Computed values

Formula	System	Theory	Remark	Defect formation enthalpy ΔHf [eV]
thortveitite-type scandium pyrosilicate	neutral oxygen vacancy (VO) (site 3 of 3), 33-atom supercell, referenced to the pure elements	PBE	doubtful: it includes the strain energy of another functional's geometry	5.65